Simulation summary

Q: What does DFT-r2SCAN give for a neutral N-site vacancy (VN) (next to 6 Cr) in Mo3Cr2N5 in P-6m2 (cell size N_atoms = 40)?
A: The average DOS within approximately ±0.4 eV of the Fermi level is 0.587 states/eV per atom.

Task: estimate the N12 result for MnFe3Te4 in P-43m (remark: not the ground state).
Answer: average DOS within approximately ±0.4 eV of the Fermi level 1.073 states/eV per atom, spin polarisation of the electronic states near the Fermi level -24.49 %, largest atomic spin magnetic moment 2.060 μB, magnetocrystalline anisotropy energy (MAE, easy axis positive) 0.000 meV atom⁻¹, magnetocrystalline anisotropy energy density (positive for an easy axis) 0.000 MJ/m³ and orbital magnetic moment μL of the most magnetic species 0.044 μB

Task: estimate the DFT-HSE06 result for EuLaI4 in C2/c (remark: doubtful).
Answer: average DOS within approximately ±0.4 eV of the Fermi level 0.119 states/eV per atom

Task: estimate the DFT-PBEsol result for a neutral Zr-site vacancy (VZr) (4-fold site) in Zr4GaC2 in Cmcm (cell size N_atoms = 42).
Answer: average DOS within approximately ±0.4 eV of the Fermi level 0.527 states/eV per atom

Task: estimate the r2SCAN-L result for BaTaIr in P4/nmm.
Answer: average DOS within approximately ±0.4 eV of the Fermi level 0.899 states/eV per atom

Q: What does DFT (LDA) give for Pd substituting for Cu in AgCuIn4 in Fmmm (1 in 4)?
A: The average DOS within approximately ±0.4 eV of the Fermi level is 0.380 states/eV per atom.

Q: What does HSE06+D3(BJ) give for Ca3Cu2O4Br2 in I4/mmm?
A: The average DOS within approximately ±0.4 eV of the Fermi level is 0.104 states/eV per atom.

Q: What does LDA+SOC give for Ni7As2Te in I4/mmm?
A: The average DOS within approximately ±0.4 eV of the Fermi level is 0.737 states/eV per atom.

Q: What does DFT-r2SCAN give for a neutral Al-on-Ni antisite (site 2 of 5) in Ni14GaAl in P4/mmm (32-atom cell)?
A: The average DOS within approximately ±0.4 eV of the Fermi level is 0.872 states/eV per atom, the spin polarisation of the electronic states near the Fermi level is -64.11 % and the largest atomic spin magnetic moment is 0.916 μB.

Q: What does TASK give for a Re substitutional on Al (ReAl) in Nb2AlC MAX phase (1 out of 8)?
A: The average DOS within approximately ±0.4 eV of the Fermi level is 0.387 states/eV per atom.

Q: What does DFT-r2SCAN give for V3RuRh4 in Amm2 (remark: doubtful: a missing or small moment may come from starting with too little spin, or none)?
A: The average DOS within approximately ±0.4 eV of the Fermi level is 0.964 states/eV per atom.

Task: estimate the DFT-r2SCAN result for La substituting for Ba in Ba4Fe3PbO12 in Im-3m (1 in 8).
Answer: average DOS within approximately ±0.4 eV of the Fermi level 0.111 states/eV per atom, total spin moment ms of the cell 24.97 μB and largest atomic spin magnetic moment 3.458 μB

Task: estimate the DFT-r2SCAN result for a Ta substitutional on Y (TaY) (13-fold site) in Y4Ir3Au in P4/mmm (x_Ta = 25%).
Answer: average DOS within approximately ±0.4 eV of the Fermi level 0.574 states/eV per atom

Q: What does DFT-r2SCAN give for a Sn substitutional on As (Sn_As) (next to 3 As, 2 Mo and 1 V) in VMoAs4 in Cm (1 out of 24)?
A: The average DOS within approximately ±0.4 eV of the Fermi level is 0.416 states/eV per atom.

Q: What does DFT-r2SCAN give for Sr4SbP2 in I-42d?
A: The average DOS within approximately ±0.4 eV of the Fermi level is 0.784 states/eV per atom.

Task: estimate the DFT-r2SCAN result for Fe2CoNi in Cm.
Answer: average DOS within approximately ±0.4 eV of the Fermi level 0.885 states/eV per atom, spin polarisation of the electronic states near the Fermi level -68.54 % and largest atomic spin magnetic moment 2.853 μB

Q: What does GFN1-xTB (tight binding) give for a Se substitutional on S (SeS) in niobium(II) sulfide (NbS) in P-6m2 (x_Se = 5.56%)?
A: The average DOS within approximately ±0.4 eV of the Fermi level is 1.656 states/eV per atom.

Task: estimate the DFT-HSE06 result for V7PbAl4C4 in Cm (close pair).
Answer: average DOS within approximately ±0.4 eV of the Fermi level 0.362 states/eV per atom

Task: estimate the r2SCAN+D4+SOC result for Ag substituting for Zn in Au3Zn in P-6m2 (1 in 9) (remark: doubtful).
Answer: average DOS within approximately ±0.4 eV of the Fermi level 0.383 states/eV per atom

Task: estimate the DFT-HSE06 result for a neutral Ga-on-Al antisite in Mg6GaAl in P4/mmm (64-atom cell) (remark: doubtful).
Answer: average DOS within approximately ±0.4 eV of the Fermi level 0.311 states/eV per atom

Q: What does SCAN+rVV10 give for trivanadium tetrasulfide (V3S4) in P63/m?
A: The average DOS within approximately ±0.4 eV of the Fermi level is 0.497 states/eV per atom.

Task: estimate the DFT-r2SCAN result for HfIr3B4 in P-3.
Answer: average DOS within approximately ±0.4 eV of the Fermi level 0.244 states/eV per atom

Q: What does DFT-PBEsol give for a Hf substitutional on Zr (HfZr) in ZrIr5P in P4/mmm (1 out of 4)?
A: The average DOS within approximately ±0.4 eV of the Fermi level is 0.594 states/eV per atom.

Task: estimate the DFT-HSE06 result for HfNb2WC3 in R3m.
Answer: average DOS within approximately ±0.4 eV of the Fermi level 0.251 states/eV per atom

Task: estimate the HSE12 result for a neutral Mg-on-Sr antisite defect (MgSr) (8-fold site) in Sr4Mg3Al in P4/mmm (cell size N_atoms = 32).
Answer: average DOS within approximately ±0.4 eV of the Fermi level 0.629 states/eV per atom

Task: estimate the vdW-DF-C09 result for Mg substituting for Mo in Mo3Al2C in P4132 (1 in 12).
Answer: average DOS within approximately ±0.4 eV of the Fermi level 0.552 states/eV per atom

Q: What does r2SCAN+SOC give for a Bi substitutional on Sn (BiSn) in YRh3Sn2 in P6mm (1 out of 12)?
A: The average DOS within approximately ±0.4 eV of the Fermi level is 0.306 states/eV per atom.

Task: estimate the DFT-HSE06 result for Au6InSn3 in Cmc21.
Answer: average DOS within approximately ±0.4 eV of the Fermi level 0.304 states/eV per atom

Q: What does HLE17 give for a neutral Ge-site vacancy (VGe) in LaNiAl4Ge2 in R-3m (cell size N_atoms = 32) (remark: doubtful: the average over energy may be far from the value at the Fermi level itself, and can even change the other way)?
A: The average DOS within approximately ±0.4 eV of the Fermi level is 0.679 states/eV per atom.

Task: estimate the MS0 result for a neutral Ag-site vacancy (VAg) in Ni4AgAl5 in P4/mmm (cell size N_atoms = 40).
Answer: average DOS within approximately ±0.4 eV of the Fermi level 0.363 states/eV per atom

Task: estimate the DFT (LDA) result for Mg3Y3PtCu2 in P-62m.
Answer: average DOS within approximately ±0.4 eV of the Fermi level 0.918 states/eV per atom

Task: estimate the DFT-PBEsol result for a neutral Pd-on-Bi antisite defect (PdBi) in Pd9ZnBi2 in P4/mmm (cell size N_atoms = 24).
Answer: average DOS within approximately ±0.4 eV of the Fermi level 0.790 states/eV per atom